First-principles data

* MgCdSSe in No. 8: r2SCAN harmonic mean of the directional hole effective masses 0.619 m0
* CaY<sub>4</sub>Rh<sub>5</sub> in No. 123, (110) facet, 9.6 Å film: HSE06 (remark: doubtful: it includes the strain energy of another functional's geometry) E<sub>surf</sub> 1.33 J/m²
* Cd<sub>7</sub>S<sub>6</sub>Se in No. 160, point defect Te<sub>S</sub> (site 2 of 6), 1 in 18: PBEsol (remark: doubtful: it relaxed to a cell whose proportions differ from the given one's by over 8%) substitutional energy 0.73 eV
* Hf<sub>4</sub>NbC<sub>5</sub> in No. 87: PBEsol+DMFT max. long-lived d moment (PM state) 0.000 μ_B, largest instantaneous d-shell magnetic moment 1.636 μ_B, QP mass enhancement 1.014
* KAuBr3, (100) film, about 11 Å thick (on the ordered crystal's own axes), with I for the outermost Br: HSE06 conduction band minimum below the vacuum level 5.01 eV
* CoPd<sub>3</sub>Si<sub>4</sub> in No. 6, point defect Ga<sub>Si</sub> (site 4 of 4), 1 in 16: r2SCAN average DOS within approximately ±0.4 eV of the Fermi level 0.231 states/eV per atom
* Pt<sub>3</sub>Zn<sub>2</sub>, thin film exposing the (0001) face, about 11 Å thick ({111} on the underlying cubic axes), with Ni for the outermost Pt: PBEsol+DMFT max. long-lived d moment (PM state) 0.207 μ_B, largest instantaneous d-shell magnetic moment 0.965 μ_B, QP mass enhancement 1.786
* Nb<sub>2</sub>Pt<sub>2</sub>S<sub>4</sub>Te<sub>3</sub>Se in No. 1: rev-vdW-DF2 (remark: doubtful: it relaxed to a cell whose proportions differ from the given one's by over 8%) cell volume per atom 22.0 Å3/atom
* tetragonal barium peroxide: HSE06 lattice parameter a 3.803 Å, unit-cell parameter c 6.857 Å, density 5.670 g/cm3, mean nearest-neighbor separation 1.877 Å, shortest interatomic distance d<sub>min</sub> 1.468 Å; vs observed: a = 5.351 Å (tetragonal), density = 5.43 g/cm³ (tetragonal)
* Rh<sub>2</sub>Pt in No. 164, point defect Al<sub>Pt</sub>, 1 in 9: PBEsol substitutional energy -2.41 eV
* CoRhAs<sub>2</sub>P<sub>2</sub> in No. 7: optPBE-vdW absorption edge at α = 10 μm⁻¹ 0.962 eV, reflectance at 589 nm 50.23 %, refractive index at 589 nm 5.210, extinction coefficient at 589 nm 1.820, refractive index at 193 nm 1.424, extinction coefficient at 193 nm 2.498
* La<sub>2</sub>Fe<sub>2</sub>GeSi in No. 99, neutral point defect Fe<sub>Ge</sub>, 24-atom cell, from the pure elements: MACE-MPA-0 (machine-learned potential) ΔE<sub>f</sub> 1.97 eV